Calculated properties

Sr3CrSn2O9 (C2/m) by r2SCAN+U => bulk over shear modulus 1.74, longitudinal sound speed 7.04 km/s, transverse sound speed 4.01 km/s, mean sound speed 4.46 km/s, Debye temperature 570 K, minimum lattice thermal conductivity 1.5 W/(m K)